We ran AFQMC on cohesion (against r²SCAN+rVV10) on BaBS3 [P1] and found that its change in cohesive energy on going from DFT to auxiliary-field QMC is -0.16 eV/atom.
We ran AFQMC on cohesion (against r²SCAN) on monoclinic KSbS2 [C2/c] and found that its change in cohesive energy on going from DFT to auxiliary-field QMC is 0.07 eV/atom.
When AuInSe2 [I-42m] is calculated with AFQMC on cohesion (against r²SCAN), the change in cohesive energy on going from DFT to auxiliary-field QMC is 0.05 eV/atom.
We ran AFQMC on cohesion (against r²SCAN) on monoclinic RbNaZn3O4 [Cm] and found that its change in cohesive energy on going from DFT to auxiliary-field QMC is -0.02 eV/atom.
We ran AFQMC on cohesion (against r²SCAN) on SrSc2F8 [I-42m] and found that its change in cohesive energy on going from DFT to auxiliary-field QMC is -0.04 eV/atom.
We ran AFQMC on cohesion (against r²SCAN) on monoclinic KNaCdO2 [C2/c] and found that its change in cohesive energy on going from DFT to auxiliary-field QMC is -0.01 eV/atom.
We ran AFQMC on cohesion (against r²SCAN) on rhombohedral SrCa2(PO4)2 [R-3m] and found that its change in cohesive energy on going from DFT to auxiliary-field QMC is -0.07 eV/atom.
We ran AFQMC on cohesion (against r²SCAN) on beta-Si3N4 [P63/m] and found that its change in cohesive energy on going from DFT to auxiliary-field QMC is 0.07 eV/atom.
When CaAs2O6 [P-31m] is calculated with AFQMC on cohesion (against r²SCAN), the change in cohesive energy on going from DFT to auxiliary-field QMC is 0.02 eV/atom.
We ran AFQMC on cohesion (against r²SCAN) on cubic KBa4B3N6 [Im-3m] and found that its change in cohesive energy on going from DFT to auxiliary-field QMC is -0.08 eV/atom.
We ran AFQMC on cohesion (against r²SCAN) on rhombohedral SiP [R3m] and found that its change in cohesive energy on going from DFT to auxiliary-field QMC is 0.11 eV/atom.
When monoclinic AgAsO2 [P21] is calculated with AFQMC on cohesion (against r²SCAN), the change in cohesive energy on going from DFT to auxiliary-field QMC is 0.01 eV/atom.
When hexagonal CaAgBi [P63mc] is calculated with AFQMC on cohesion (against r²SCAN+rVV10), the change in cohesive energy on going from DFT to auxiliary-field QMC is -0.30 eV/atom.
We ran AFQMC on cohesion (against r²SCAN) on rhombohedral ScAsO3 [R3m] and found that its change in cohesive energy on going from DFT to auxiliary-field QMC is -0.01 eV/atom.
When Sr2BeN2 [I4/mmm] is calculated with AFQMC on cohesion (against r²SCAN), the change in cohesive energy on going from DFT to auxiliary-field QMC is -0.14 eV/atom.
We ran AFQMC on cohesion (against r²SCAN+rVV10) on Ca2NI [R-3m] and found that its change in cohesive energy on going from DFT to auxiliary-field QMC is -0.28 eV/atom.